Computed values

At the r2SCAN+D3(BJ) level, PoTe3Se8 (space group P2/m) shows a highest zone-centre vibration of the computed cell of 221.6 cm⁻¹ and an energy of mixing from TeSe2 and PoSe2 in the R-3m structure of 2.075 meV/atom. According to hybrid DFT (HSE06), MgNa<sub>2</sub>S<sub>4</sub>Sn (space group I-4, no. 82) has a highest zone-centre vibration of the computed cell of 361.7 cm⁻¹. At the DFT-PBEsol level, HgMg<sub>3</sub>Te<sub>4</sub> (space group P-43m, no. 215) shows a highest zone-centre vibration of the computed cell of 263.5 cm⁻¹. At the DFT-PBEsol level, H<sub>3</sub>Li<sub>2</sub>Rb (space group I4/mmm, no. 139) shows a highest zone-centre vibration of the computed cell of 996.9 cm⁻¹. According to rVV10, InBiSe2Te (space group Cm) has a highest zone-centre vibration of the computed cell of 164.5 cm⁻¹. According to DFT-PBEsol, KNaZr2O6 (space group Cm) has a highest zone-centre vibration of the computed cell of 954.3 cm⁻¹. At the PET-OMat-S (machine-learned potential) level, Zr2Ag (space group Immm) shows a highest zone-centre vibration of the computed cell of 200.8 cm⁻¹. At the PET-MAD-S 1.6 (machine-learned potential) level, BiFFr<sub>2</sub>H<sub>5</sub>Rb (space group I4mm, no. 107) shows a highest zone-centre vibration of the computed cell of 1466 cm⁻¹. According to hybrid DFT (HSE06), Li<sub>2</sub>NbSe<sub>6</sub>Ta (space group R3, no. 146) has a highest zone-centre vibration of the computed cell of 311.6 cm⁻¹ and an energy of mixing from LiTaSe3 and LiNbSe3 in the R3c structure of 0.044 meV/atom. According to DFT-PBEsol, HfO<sub>4</sub>Ti (space group Pmn2<sub>1</sub>, no. 31) has a highest zone-centre vibration of the computed cell of 680.6 cm⁻¹. According to DFT (r2SCAN), TaNbAs2P2 (space group P1) has a highest zone-centre vibration of the computed cell of 375.5 cm⁻¹ and an energy of mixing from TaNbAs4 and TaNbP4 in the Cm structure of 20.00 meV/atom. At the PET-OMAD-S (machine-learned potential) level, CGe<sub>6</sub>Sn (space group Cm, no. 8) shows a highest zone-centre vibration of the computed cell of 607.5 cm⁻¹. According to DFT (r2SCAN), Co<sub>3</sub>Pd<sub>4</sub>RuSi<sub>4</sub> (space group I-42m, no. 121) (remark: doubtful: the result may have an error that comes from the set-up or the analysis) has a highest zone-centre vibration of the computed cell of 414.8 cm⁻¹. According to DFT (r2SCAN), SiSn<sub>3</sub> (space group P-4m2, no. 115) has a highest zone-centre vibration of the computed cell of 321.8 cm⁻¹ and an energy of mixing from Si and Sn in the Fd-3m structure of 110.9 meV/atom. According to DFT-PBEsol, S<sub>3</sub>Se<sub>2</sub>Sn<sub>6</sub>Te (space group C2, no. 5) has a highest zone-centre vibration of the computed cell of 175.1 cm⁻¹. At the HISS level, wurtzite BP (space group P63mc) shows a highest zone-centre vibration of the computed cell of 868.2 cm⁻¹. According to DFT (r2SCAN), Pb<sub>2</sub>Rh (space group Fm-3m, no. 225) has a highest zone-centre vibration of the computed cell of 131.4 cm⁻¹. According to DFT (r2SCAN), CaIrO3-type GeMgO<sub>3</sub> has a highest zone-centre vibration of the computed cell of 755.5 cm⁻¹. At the DFT-PBEsol level, Br<sub>2</sub>ClF<sub>6</sub>K<sub>3</sub> (space group C2/m, no. 12) shows a highest zone-centre vibration of the computed cell of 460.1 cm⁻¹ and an energy of mixing from KClF2 and KBrF2 in the R-3m structure of 0.845 meV/atom. At the rev-vdW-DF2 level, rocksalt CaO (space group Fm-3m, no. 225) shows a highest zone-centre vibration of the computed cell of 388.4 cm⁻¹. According to PET-MAD-S 1.6 (machine-learned potential), CdO<sub>3</sub>Ti (space group Pnma, no. 62) has a highest zone-centre vibration of the computed cell of 770.2 cm⁻¹. According to DFT (r2SCAN), Cl<sub>2</sub>HfS<sub>4</sub>Tl<sub>2</sub>Zr (space group Pm, no. 6) has a highest zone-centre vibration of the computed cell of 332.7 cm⁻¹ and an energy of mixing from TlHfS2Cl and TlZrS2Cl in the P21/m structure of 0.261 meV/atom. According to DFT (r2SCAN), Ge<sub>3</sub>Sn (space group Imm2, no. 44) has a highest zone-centre vibration of the computed cell of 266.1 cm⁻¹. At the N12 level, S<sub>2</sub>SeSn<sub>3</sub> (space group C2/m, no. 12) shows a highest zone-centre vibration of the computed cell of 194.2 cm⁻¹. At the DFT-PBEsol level, CaO<sub>6</sub>Sr<sub>2</sub>W (space group I4/m, no. 87) shows a highest zone-centre vibration of the computed cell of 822.9 cm⁻¹. At the DFT-PBEsol level, AlPtV (space group F-43m, no. 216) shows a highest zone-centre vibration of the computed cell of 351.6 cm⁻¹. At the DFT (r2SCAN) level, TaVO5 (space group P-1) shows a highest zone-centre vibration of the computed cell of 958.1 cm⁻¹ and an energy of mixing from Ta2O5 and V2O5 in the C2/c structure of 22.38 meV/atom. According to PET-OMAD-S (machine-learned potential), CdPtIn (space group F-43m) has a highest zone-centre vibration of the computed cell of 161.3 cm⁻¹. According to DFT (r2SCAN), NiAs-type MgS has a highest zone-centre vibration of the computed cell of 416.5 cm⁻¹. At the DFT (r2SCAN) level, Fr2K2BrCl3 (space group Pm) shows a highest zone-centre vibration of the computed cell of 137.6 cm⁻¹ and an energy of mixing from FrKCl2 and FrKBr2 in the R-3m structure of 3.449 meV/atom. At the DFT (r2SCAN) level, AlBP2 (space group Pmc21) shows a highest zone-centre vibration of the computed cell of 696.4 cm⁻¹ and an energy of mixing from BP and AlP in the P63mc structure of 223.6 meV/atom. According to DFT (r2SCAN), AlAsBGa<sub>2</sub>Sb<sub>3</sub> (space group Pm, no. 6) has a highest zone-centre vibration of the computed cell of 543.8 cm⁻¹ and an energy of mixing from AlB3Sb3As and AlGa3Sb3As in the Pm structure of 31.26 meV/atom.